DFT results

Task: estimate the SevenNet-0 (machine-learned potential) result for W8CoPdSi2 (P422).
Answer: frequency of the lowest Γ-point optical mode (negative values denote imaginary frequencies) 61.17 cm⁻¹

Q: What does PET-OMat-S (machine-learned potential) give for SnHfS4 (Cmmm) (+2% biaxial strain in the (001) plane)?
A: The volume is 24 Å³/atom.

Q: What does r²SCAN give for Ti2LaKO6 (Amm2) (at 4 GPa)?
A: The calculated minimum direct band gap is 2.656 eV.

Q: What does PBE give for Zr2Al3C4 (P63/mmc) (-1% biaxial strain in the (11-20) plane)?
A: The volume is 12 Å³/atom.

Q: What does PBEsol give for ZnMg5O6 (C2/m) (-2.4% biaxial strain in the (001) plane)?
A: The E(ε) − E(0) is 12.42 meV atom⁻¹ and the mean biaxial stress (tension positive) is -9.063 GPa.

Task: estimate the LDA result for CrTiCN (Pmmm) (+4.5% shear strain between [010] and [001]).
Answer: net spin moment 0.0 μ_B/atom

Q: What does WC give for Sc5BN6 (R32)?
A: The reciprocal of the direction-averaged inverse hole effective mass is 0.687 m₀.

Task: estimate the LDA result for Hg3S2Se (I-4m2).
Answer: frequency of the lowest Γ-point optical mode (negative values denote imaginary frequencies) 21.07 cm⁻¹

Task: estimate the r2SCAN+rVV10 result for RuSi2 (Fm-3m) (remark: without LO-TO splitting).
Answer: top zone-centre optical mode 271 cm⁻¹

Q: What does PBE give for HfAl2MgO6 (Pmma) (Pmma order with 33% unlike pairs)?
A: The calculated band gap is 2.8 eV.

Q: What does PBEsol give for Ta5HfC6 (P-3m1)?
A: The volume is 11 Å³/atom.

Task: estimate the GFN1-xTB (tight binding) result for PbSi2N4 (Cc) (remark: doubtful).
Answer: reciprocal of the direction-averaged inverse hole effective mass 3.245 m₀

Q: What does PBE give for InGa3O6 (Cm) (+2.4% uniaxial strain along [001])?
A: The volume is 12 Å³/atom.

Task: estimate the AM05 result for In3PAsSb (Imm2) (+1.5% biaxial strain in the (001) plane).
Answer: volume 30 Å³/atom

Q: What does PET-OMat-S (machine-learned potential) give for ordered In0.5Ga0.25Al0.25Sb (R3m)?
A: The polycrystalline shear modulus in the Voigt-Reuss-Hill approximation is 20.96 GPa, the Young's modulus (Voigt–Reuss–Hill average) is 53.86 GPa, the elastic tensor component C11 is 74.10 GPa, the elastic tensor component C12 is 28.44 GPa, the elastic tensor component C13 is 22.90 GPa and the elastic tensor component C33 is 78.74 GPa.

Task: estimate the PBEsol result for a two-dimensional structure of ordered InTe0.25Se0.5S0.25 (remark: doubtful).
Answer: ionization potential 5.5 eV